[GGA-PBE] ordered In₀.₅Ga₀.₅Bi [No. 156]: N(E) within ~0.2 eV of EF = 0.099 states/eV per atom
[RPBE] Ni4SnSi3 [R3]: N(E) within ~0.2 eV of EF = 0.460 states/eV per atom